Computed values

formula & symmetry & system & functional & remark & surface energy [J/m²] \\
\hline
Mo3 Ta1 (110) & Fm$\bar{3}$m, no. 225 & slab thickness = 8.9 Å & DFT (PBEsol) & - & 3.10 \\
ReCr2O6 & P42/mnm & (100) surface, 9.0 Å film & DFT (PBEsol) & - & 1.46 \\
Pd4Ag & Immm & (001) surface, 13.8 Å film & hybrid DFT (HSE06) & doubtful: it includes the strain energy of another functional's geometry & 1.63 \\
Hg1 Mg2 S3 (010) & Fdd2, no. 43 & slab thickness = 18.2 Å & DFT (PBEsol) & - & 0.45 \\
As1 C2 Cr4 Ge1 (11$\bar{2}$0) & P$\bar{6}$m2, no. 187 & slab thickness = 7.3 Å & hybrid DFT (HSE06) & doubtful: it includes the strain energy of another functional's geometry & 1.68 \\
Hf2 Mg1 Ni2 (100) & P4/mbm, no. 127 & slab thickness = 14.4 Å & DFT (r2SCAN) & - & 2.08 \\
CoPt3 & R-3m & (11-20) surface, 4.1 Å film & HSE12s & doubtful: it includes the strain energy of another functional's geometry & 1.94 \\
Ga1 Mg1 Pd1 (10$\bar{1}$0) & P$\bar{6}$2m, no. 189 & slab thickness = 14.9 Å & DFT (PBEsol) & - & 1.21 \\
Co5 Fe1 Ni2 (100) & I4/mmm, no. 139 & slab thickness = 5.2 Å & hybrid DFT (HSE06) & doubtful: it includes the strain energy of another functional's geometry & 1.82 \\
In1 Pt1 Y2 (110) & P4/mmm, no. 123 & slab thickness = 7.5 Å & PET-OMat-S (machine-learned potential) & - & 0.90 \\
Ge4 Mo1 Ti1 (110) & F222, no. 22 & slab thickness = 6.4 Å & r2SCAN+SOC & doubtful: it includes the strain energy of another functional's geometry & 1.18 \\
Al2 Mo3 Ti3 (10$\bar{1}$0) & R32, no. 155 & slab thickness = 6.1 Å & DFT (PBEsol) & - & 2.45 \\
Ga1 Pt4 Zn3 (100) & I4/mmm, no. 139 & slab thickness = 8.0 Å & PET-OMat-S (machine-learned potential) & - & 1.34 \\
BaCu2P2 & P4/nmm & (100) surface, 4.2 Å film & vdW-DF-cx & doubtful: it includes the strain energy of another functional's geometry & 1.05 \\
Zr2AuAg & I4/mmm & (100) surface, 4.2 Å film & r2SCAN+SOC & doubtful: it includes the strain energy of another functional's geometry & 1.45 \\
Co1 La1 Sb2 (100) & P4/nmm, no. 129 & slab thickness = 8.7 Å & hybrid DFT (HSE06) & doubtful: it includes the strain energy of another functional's geometry & 0.89 \\